{"formula": "AlInO3", "sg": "R3m", "xc": "vdW-DF2", "shear modulus (Hill average) [GPa]": 82.56, "Young's modulus (Hill average) [GPa]": 210.8, "elastic constant C11 [GPa]": 256.7, "elastic constant C12 [GPa]": 114.2, "elastic constant C13 [GPa]": 100.2}